{"formula": "NaLi3Cd2In4S10", "sg": "P21", "xc": "r2SCAN+rVV10", "volume per atom [Å³ per atom]": 23.8}
{"formula": "Ta₂NiAs", "sg": "P2₁/m", "xc": "DFT (r2SCAN)", "volume per atom [Å³ per atom]": 15.1}
{"formula": "BiGaO3", "sg": "P4mm", "xc": "r2SCAN+D4", "volume per atom [Å³ per atom]": 12.7}
{"formula": "Mg₅Tl₂In₁₂Si₅Sb₄P₂₀", "sg": "I-42m", "xc": "DFT (r2SCAN)", "volume per atom [Å³ per atom]": 25.5}
{"formula": "Zr₇Nb₆N₁₅", "sg": "C2/m", "xc": "DFT (r2SCAN)", "volume per atom [Å³ per atom]": 12.1}
{"formula": "Ni₃Pt₂In₂Ga₈", "sg": "R-3m", "xc": "DFT (r2SCAN)", "volume per atom [Å³ per atom]": 16.8}
{"formula": "Sc₂CoGe₆", "sg": "Amm2", "xc": "DFT (r2SCAN)", "volume per atom [Å³ per atom]": 17.5}
{"formula": "Sm₂MgZrO₆", "sg": "P2₁/c", "xc": "hybrid DFT (HSE06)", "volume per atom [Å³ per atom]": 12.6}
{"formula": "PdZr₈SbAs₃Te₈", "sg": "R-3m", "xc": "DFT (r2SCAN)", "volume per atom [Å³ per atom]": 25.7}
{"formula": "GdY2Sc3O6(O2)3", "sg": "Cm", "xc": "DFT (r2SCAN)", "volume per atom [Å³ per atom]": 11.8}
{"formula": "GeTa₂O₆", "sg": "Cc", "xc": "r2SCAN+rVV10", "volume per atom [Å³ per atom]": 12.5}
{"formula": "ordered Hf₀.₅Zr₀.₅O₂", "sg": "Cmmm", "xc": "DFT (r2SCAN)", "volume per atom [Å³ per atom]": 12.7}